Calculations on one W adatom on graphene stretched biaxially by 1.5% with r2SCAN+rVV10 (remark: this method missed its lab check on barriers; functionals disagree on its spin) yield a ΔE_hop, easy direction of 0.012 eV.

Calculations on a single Co adatom on the Ru_0.75Bi_0.25 top layer of Ru(0001) with PBEsol (remark: not checked against measurements; the adatom is metastable, as it's lower once it enters or rearranges the surface; the clean slab's structure differs between functionals; the added element's arrangement is assumed) yield a ΔE_hop, easy direction of 0.953 eV and an exchange-mechanism migration barrier of the adatom at the surface of 0.755 eV.